the reaction Ru(CH3CH(CH2)CH3)Cl(CO)3* → Ru(CH3C(CH2)CH3)Cl(CO)3* + H* on Al-terminated RuAl(100) / optB88-vdW//rev-vdW-DF2 (remark: this method puts whole depositions too far uphill) / reaction energy (each species adsorbed separately) 0.22 eV
reaction Ru(CH3)(Cp)* → Ru(CH3)* + (Cp)* on Ru(0001) / r²SCAN+rVV10//rev-vdW-DF2 (remark: this method puts whole depositions too far uphill) / reaction energy (each species adsorbed separately) -0.43 eV
otherwise H-covered 4H-SiC(0001) with bilayer steps, reaction SiCl2(g) → SiCl2* (addition to dangling bonds; the Si atom bridges the two sites) at two neighbouring atoms of a step's edge (bare C and bare C), 2.62 nm² cell / HSE06-D3(BJ)//r²SCAN+rVV10 (remark: not checked against measurements; other bonds change too) / reaction energy (from the separated reactants to the product) -3.01 eV
clean Mo(110), reaction RuCp2 → C10H9Ru* + H* (by C-H scission; RuCp2 = bis(cyclopentadienyl)ruthenium), A = 1.12 nm² per cell / RPBE//r²SCAN+rVV10 (remark: not checked against measurements) / reaction energy (from the separated reactants to the adsorbed products) -1.44 eV
clean Ge(001)-(2×1) surface with P as the topmost atomic layer, reaction 2 P (top layer) → P2(g) + a dimer vacancy (desorption of a group V dimer) at the two atoms of one dimer (bare P and bare P), A = 2.56 nm² per surface cell / rev-vdW-DF2//r²SCAN+rVV10 (remark: not checked against measurements; for the first to leave a perfect terrace) / reaction energy (to the separated products) 4.43 eV
a-SiO2 with an OH site density of 4.1 sites/nm², reaction [C2H3O2]* + Ru(cymene)(chd) → [C2H3O2]Ru(cymene)* + chd (Ru(cymene)(chd) = (1,3-cyclohexadiene)(p-cymene)ruthenium) at a full inhibitor layer of acetic acid (bound by AcOH + OH* → C2H3O2* + H2O; 3.4 per nm²), less one molecule per cell,, A = 1.45 nm² per cell / r²SCAN+rVV10 (remark: not checked against measurements; one patch of a glass that a learned potential made; the slab has a lower form) / reaction energy (from the separated reactants to the separated products) 1.56 eV
a-HfO2 with an OH site density of 6.7 sites/nm², reaction O-[C5H13O2Si]* + Hf(OtBu)4 → O-Hf(OtBu)3* + [C5H13O2Si]OtBu* (Hf(OtBu)4 = tetrakis(tert-butoxo)hafnium) at a full inhibitor layer of trimethoxy(propyl)silane (bound by Si(nPr)(OMe)3 + H* → SiC5H13O2* + CH4O; 2.5 per nm²), A = 1.19 nm² per cell / HSE06-D3(BJ)//r²SCAN+rVV10 (remark: not checked against measurements; one patch of a glass that a learned potential made; other bonds change too) / reaction energy (from the separated reactants to the adsorbed products) 1.45 eV
hydroxylated m-ZrO2(-111), bridging OH coverage 4.5 nm⁻², reaction [C6H6N]* + Hf(NMe2)4 → NMe2* + [C6H6N]Hf(NMe2)3* (Hf(NMe2)4 = tetrakis(dimethylamido)hafnium) at a full inhibitor layer of aniline (bound by aniline + OH* → C6H6N* + H2O; 2.3 per nm²), A = 1.33 nm² per cell / ωB97M-V//r²SCAN+rVV10 (remark: not checked against measurements; in the adsorbed product the ligand only bridges to the surface) / reaction energy (from the separated reactants to the adsorbed products) -1.03 eV
(001)-(2×1) surface of Ge, clean away from the reaction site, reaction SiH2Cl* → SiHCl* + H* (decomposition of an adsorbed fragment; the group's H moves to a surface Ge atom that is bonded to its site, and its Si atom bonds to a surface Ge atom that is bonded to its site) at neighbouring atoms of two dimers in one row (Ge-SiH2Cl and Ge-Cl), A = 2.56 nm² per surface cell / rev-vdW-DF2//r²SCAN+rVV10 (remark: not checked against measurements; a state with two lone dangling bonds may have a lower, spin-polarized form) / reaction energy 0.45 eV
H loss from cyclo[C(CHCH3)CHCHCHCH]* to the surface, giving cyclo[C(CHCH2)CHCHCHCH]* + H*, on Ir(211) / rev-vdW-DF2 (remark: not checked against measurements) / reaction energy (each species adsorbed separately) -0.57 eV
clean Si0.75Ge0.25(001)-2×1, strained to the lattice of Si (−1.0%), reaction Al (adatom) + Si (top layer) → Al (top layer) + Si (adatom) (an adatom's exchange into the top layer), 2.36 nm² cell / r²SCAN+rVV10 (remark: not checked against measurements; one random arrangement of the alloy) / reaction energy 0.27 eV
the reaction SiI2CH3* → CH3* + SiI2* on Si-terminated C49-TiSi2(021) (axes a < c < b) / RPBE//rev-vdW-DF2 (remark: not checked against measurements; an adsorbate has partly split) / reaction energy (each species adsorbed separately) -0.02 eV
bare Cu(111), reaction Hf(NEtMe)4 → C12H31HfN4* + H* (by C-H scission; Hf(NEtMe)4 = tetrakis(ethylmethylamido)hafnium) at a full inhibitor layer of ethanol (bound by EtOH → C2H5O* + ½ H2; 4.7 per nm²), less one molecule per cell,, 1.48 nm² cell / rev-vdW-DF2//r²SCAN+rVV10 (remark: not checked against measurements; a product has no bond to the surface, and might desorb) / reaction energy (from the separated reactants to the adsorbed products) 0.30 eV
reaction Al(dmap)I2* → Al(dmap)I* + I* on Al/Ni-terminated NiAl(110), dmap: 1-dimethylamino-2-propoxide / RPBE//rev-vdW-DF2 (remark: this method puts whole depositions too far uphill; a bond is so stretched that an adsorbate may be little more than its pieces) / reaction energy (each species adsorbed separately) -0.87 eV
H-covered Si(001)-2×1, with one Ge atom just under the site, reaction H(g) + H* → H2(g) (abstraction by a radical) at a surface Si atom, 2.36 nm² cell / RPBE//r²SCAN+rVV10 (remark: not checked against measurements) / reaction energy (from the separated reactants to the separated products) -1.22 eV / reaction energy (from the separated reactants to the adsorbed products, before desorption) -1.22 eV / desorption energy of the gaseous product 0.00 eV
elementary step AlFI2* → AlI2* + F* on the Al-terminated (110) surface of γ-TiAl / r²SCAN+rVV10//rev-vdW-DF2 (remark: this method puts whole depositions too far uphill; the slab's lower magnetic state isn't used) / reaction energy (each species adsorbed separately) 0.40 eV
the reaction WCl5* + BH2* → WCl4* + BH2Cl* on W(110) / optB88-vdW//rev-vdW-DF2 (remark: this method puts whole depositions too far uphill) / reaction energy (each species adsorbed separately) -0.05 eV
hydrogenated amorphous Si network (H12Si108) in which 10% of the atoms are H, reaction Si-H + H2O → Si-OH + H2 of one molecule with one Si-H bond, at one 1.5 Å bond picked for a low transition state, with the attacked Si bonded to H at 1.50, Si at 2.32, Si at 2.37 and Si at 2.38 Å, and the leaving H to 1 Si / r²SCAN+rVV10 (remark: this method missed its lab check on reaction energies; a learned potential made the glass; some cells of the glass have a lower form) / reaction energy (from the free gas and the empty glass, with the by-product removed to the gas, negative if favourable) -0.67 eV
CH3CCHCCH(a) → CH3CCH(a) + CHC(a) at the Si-terminated NiSi2(111) surface / rev-vdW-DF2 (remark: not checked against measurements) / reaction energy (each species adsorbed separately) 1.34 eV
Al(CH3)Cl* dissociation to Al(CH3)* + Cl* at the (211) surface of rhodium / rev-vdW-DF2 (remark: this method puts whole depositions too far uphill) / reaction energy (each species adsorbed separately) -0.50 eV
the reaction CH3CCCCH2* → CH2CCCCH2* + H* on Co/Si-terminated CoSi2(110) / optB88-vdW//rev-vdW-DF2 (remark: not checked against measurements) / reaction energy (each species adsorbed separately) 0.51 eV
the reaction CH3N(CH)NH* → CH3N(CH)N* + H* on Pt(111) / RPBE//rev-vdW-DF2 (remark: not checked against measurements) / reaction energy (each species adsorbed separately) 0.14 eV
reaction Rh(acac)(CO)2* + H* → Rh(CO)2* + Hacac* on Al/Rh-terminated RhAl(110), Hacac: acetylacetone (enol), acac: acetylacetonate / RPBE//rev-vdW-DF2 (remark: this method puts whole depositions too far uphill) / reaction energy (each species adsorbed separately) -0.18 eV
H/Si(110) surface, H-covered everywhere but the reaction site, reaction Cl* + H* → HCl(g) (recombinative desorption) at two top atoms that surface each other across a trough (Si-Cl and Si-H), A = 1.25 nm² per surface cell / HSE06-D3(BJ)//r²SCAN+rVV10 (remark: not checked against measurements) / reaction energy (to the separated products) 3.13 eV / reaction energy (to the adsorbed products, before desorption) 2.86 eV / desorption energy of the gaseous product 0.27 eV